Simulation summary

compound  space group  case  theory  remark  result  measured
gamma-InSe  R3m  Pd substituting for Se (site 1 of 2), 7.14% Pd  DD-r2SCANH  -  theoretical largest spacing between adjacent energy levels near the Fermi level 1.745 eV; theoretical HOMO-LUMO energy gap ΔE$_{HL}$ 1.745 eV  undoped InSe (γ, R3m): band gap = 1.25 eV (single crystal, 298 K, PL peak energy, exfoliated multilayer flake about 20 nm thick, photoluminescence)
LaZnF5  C2/c  neutral F vacancy (site 1 of 3), 28-atom cell, from the pure elements  PBEsol  -  defect formation energy 5.75 eV  -
Al5PAsSb3  Imm2  (010) surface, 6.3 Å film  SOGGA  doubtful  workfunction 4.84 eV  -
MgZn2Te3  C2221  (110) surface, 11.8 Å film  AM05  -  ionization energy 5.51 eV  -
Na$_{3}$CrO$_{4}$(100) surface  I-42m, no. 121  film thickness 5.0 Å  r2SCAN+rVV10  doubtful: it includes the strain energy of another functional's geometry  specific surface energy 0.74 J m-2  -
CuFe2Ge2  Pmma  neutral Fe-on-Ge antisite (6-fold site), 30-atom cell  r²SCAN  -  electronic DOS in a window of about ±0.4 eV centered on the Fermi energy 0.502 states/eV per atom; spin polarisation in the vicinity of the Fermi level -32.29 %; total spin magnetic moment of the cell 31.36 μB; maximum site-projected spin moment 3.213 μB  -
Sn  P4$_{3}$2$_{1}$2, no. 96  -  HSE06  doubtful: two programs disagree under PBEsol  average nearest-neighbour interatomic distance 2.865 Å; length of lattice vector a 6.803 Å; c lattice constant 7.957 Å; average distance d$_{avg}$ from Sn to the 4 nearest atoms 2.875 Å  -
Bi2Si3O9  P63/m  Re substituting for Si, 1 in 6  HSE06  -  theoretical largest spacing between adjacent energy levels near the Fermi level 2.396 eV; theoretical HOMO-LUMO energy gap ΔE$_{HL}$ 1.958 eV; total spin magnetic moment of the cell 1 μB  -
Ti$_{8}$C$_{5}$  R-3m, no. 166  Zn on the Ti site (3-fold site), 1/16 substitution  r²SCAN  -  length of lattice vector a 6.120 Å; c lattice constant 14.80 Å; mean dopant-site bond length (CN = 3) 2.266 Å; change in cell volume per atom -0.408 %  -
ScNb2B4  Immm  (010) surface, 6.7 Å film  PBEsol  -  electronic DOS in a window of about ±0.2 eV centered on the Fermi energy 0.704 states/eV per atom  -
ThTl2Au2Te4  C2/m  Cd substituting for Tl, 1 in 8  HSE06  doubtful: it includes the strain energy of another functional's geometry  energy of substitution 1.10 eV  -
Ru$_{6}$CoAg  P4/mmm, no. 123  -  r²SCAN  -  electronic DOS in a window of about ±0.4 eV centered on the Fermi energy 1.234 states/eV per atom  -